With r2SCAN+rVV10, we obtain for a random alloy of Sn0.5La0.5Te (space group Fm-3m) (remark: The cell didn't keep the structure that is given, since its atoms moved up to 2.1 Å from their sites and it was strained by 4%, so its values are those of a distorted form) a mean lengths of the given structures bonds (Sn–Te) of 3.47 Å and a mean lengths of the given structures bonds (La–Te) of 3.27 Å. With PBE0, we obtain for a defect pair of beryllium on the boron site and beryllium on the boron site (Be_B–Be_B) in hexagonal BN a transition level above valence band (+1/0) of 0.36 eV, a transition level above valence band (0/-1) of 1.29 eV and a transition level above valence band (-1/-2) of 2.64 eV.